DFT results

Mg5Au4Sn (P4/mmm) by DFT-r2SCAN => average Bader volume of Mg 6.0 Å³, average Bader volume of Au 30.3 Å³, average Bader volume of Sn 36.1 Å³
TlBiCd2O6 (P21/c) by DFT-r2SCAN => average Bader volume of Tl 15.3 Å³, average Bader volume of Bi 12.5 Å³, average Bader volume of Cd 14.7 Å³, average Bader volume of O 12.9 Å³
Mg2InSn (P4/mmm) by DFT-r2SCAN => average Bader volume of Mg 8.0 Å³, average Bader volume of In 35.8 Å³, average Bader volume of Sn 40.4 Å³
RbLi6IrO6 (R-3m) by DFT-r2SCAN => average Bader volume of Rb 21.1 Å³, average Bader volume of Li 2.9 Å³, average Bader volume of Ir 11.7 Å³, average Bader volume of O 14.9 Å³
Cs2CuHgBr6 (I4/mmm) by r2SCAN+U+rVV10 => average Bader volume of Cs 38.6 Å³, average Bader volume of Cu 12.3 Å³, average Bader volume of Hg 21.7 Å³, average Bader volume of Br 35.7 Å³
Sr2Cu4Ga3Ge (P-4m2) by DFT-r2SCAN => average Bader volume of Sr 18.2 Å³, average Bader volume of Cu 17.6 Å³, average Bader volume of Ga 19.6 Å³, average Bader volume of Ge 21.4 Å³
Sc6Co2Ga (Immm) by DFT-r2SCAN => average Bader volume of Sc 14.5 Å³, average Bader volume of Co 26.2 Å³, average Bader volume of Ga 34.7 Å³
Y3AgAl3Si2 (P-62m) by DFT-r2SCAN => average Bader volume of Y 15.9 Å³, average Bader volume of Ag 27.1 Å³, average Bader volume of Al 14.8 Å³, average Bader volume of Si 29.9 Å³
CdZnSi2As4 (I-4) by DFT-r2SCAN => average Bader volume of Cd 22.0 Å³, average Bader volume of Zn 16.1 Å³, average Bader volume of Si 13.7 Å³, average Bader volume of As 29.0 Å³
Ga2O3 (R3m) by DFT-r2SCAN => average Bader volume of Ga 7.6 Å³, average Bader volume of O 11.9 Å³
C18H26CuN4O4 (P-1) by r2SCAN+rVV10 => average Bader volume of N 12.1 Å³, average Bader volume of H 6.0 Å³, average Bader volume of Cu 11.4 Å³, average Bader volume of C 9.3 Å³, average Bader volume of O 16.3 Å³
YTiP (Pnma) by DFT-r2SCAN => average Bader volume of Y 15.9 Å³, average Bader volume of Ti 15.3 Å³, average Bader volume of P 25.9 Å³
CsBiSiS4 (P21/c) by r2SCAN+rVV10 => average Bader volume of Cs 38.6 Å³, average Bader volume of Bi 22.1 Å³, average Bader volume of Si 5.5 Å³, average Bader volume of S 32.2 Å³
GdMgB5O10 (P21/c) by DFT-r2SCAN => average Bader volume of Gd 14.0 Å³, average Bader volume of Mg 5.0 Å³, average Bader volume of B 1.3 Å³, average Bader volume of O 12.8 Å³
KBe2CrF8 (R-3) by r2SCAN+U => average Bader volume of K 20.9 Å³, average Bader volume of Be 1.3 Å³, average Bader volume of Cr 7.4 Å³, average Bader volume of F 14.9 Å³
Cr2RhPt (Pmm2) by DFT-r2SCAN => average Bader volume of Cr 10.3 Å³, average Bader volume of Rh 16.8 Å³, average Bader volume of Pt 18.6 Å³
Y2GeAt2 (R-3m) by r2SCAN+rVV10 => average Bader volume of Y 16.8 Å³, average Bader volume of Ge 36.7 Å³, average Bader volume of At 49.5 Å³
BaNiRhSb2 (I-4m2) by DFT-r2SCAN => average Bader volume of Ba 26.9 Å³, average Bader volume of Ni 16.2 Å³, average Bader volume of Rh 21.8 Å³, average Bader volume of Sb 27.8 Å³
Ta2PdGa3 (P63/mmc) by DFT-r2SCAN => average Bader volume of Ta 16.7 Å³, average Bader volume of Pd 17.4 Å³, average Bader volume of Ga 13.6 Å³
YCoAl4 (Pmma) by DFT-r2SCAN => average Bader volume of Y 16.2 Å³, average Bader volume of Co 31.1 Å³, average Bader volume of Al 13.4 Å³
SrTaO2N (Pmn21) by DFT-r2SCAN => average Bader volume of Sr 15.9 Å³, average Bader volume of Ta 9.3 Å³, average Bader volume of O 12.8 Å³, average Bader volume of N 14.7 Å³
Sr2RhCu3Ge4 (P-4m2) by DFT-r2SCAN => average Bader volume of Sr 17.8 Å³, average Bader volume of Rh 20.8 Å³, average Bader volume of Cu 15.9 Å³, average Bader volume of Ge 20.4 Å³
Li2ZnSiSe4 (I-4) by DFT-r2SCAN => average Bader volume of Li 3.9 Å³, average Bader volume of Zn 14.8 Å³, average Bader volume of Si 8.4 Å³, average Bader volume of Se 37.7 Å³
SrZrPd2 (P4/mmm) by DFT-r2SCAN => average Bader volume of Sr 19.6 Å³, average Bader volume of Zr 14.3 Å³, average Bader volume of Pd 27.2 Å³
La2GeSi3 (Pmm2) by DFT-r2SCAN => average Bader volume of La 22.8 Å³, average Bader volume of Ge 23.7 Å³, average Bader volume of Si 21.7 Å³
ZrNiCu (I4mm) by DFT-r2SCAN => average Bader volume of Zr 13.4 Å³, average Bader volume of Ni 15.6 Å³, average Bader volume of Cu 15.2 Å³
Zn17Al2 (R-3m) by DFT-r2SCAN => average Bader volume of Zn 15.4 Å³, average Bader volume of Al 16.3 Å³
RaThP2 (R-3m) by r2SCAN+rVV10 => average Bader volume of Ra 31.9 Å³, average Bader volume of Th 23.1 Å³, average Bader volume of P 34.3 Å³
Sc2NiGe2 (C2/m) by DFT-r2SCAN => average Bader volume of Sc 11.7 Å³, average Bader volume of Ni 16.0 Å³, average Bader volume of Ge 22.8 Å³
C4H14Cl2N2O6Zn (C2/c) by r2SCAN+rVV10 => average Bader volume of N 12.7 Å³, average Bader volume of H 3.1 Å³, average Bader volume of Zn 11.4 Å³, average Bader volume of C 6.3 Å³, average Bader volume of O 16.6 Å³, average Bader volume of Cl 31.6 Å³
YZrW4 (F-43m) by DFT-r2SCAN => average Bader volume of Y 14.1 Å³, average Bader volume of Zr 15.2 Å³, average Bader volume of W 21.4 Å³
Zn3SnSb3 (R-3) by r2SCAN+rVV10 => average Bader volume of Zn 17.2 Å³, average Bader volume of Sn 24.8 Å³, average Bader volume of Sb 33.8 Å³